Calculations on a Lu-for-Cd substitution in CCdN2 in #166 (1/13 substitution) with SOGGA yield a calculated largest gap near EF of 2.313 eV and a calculated HOMO-LUMO energy gap ΔEHL of 0.000 eV.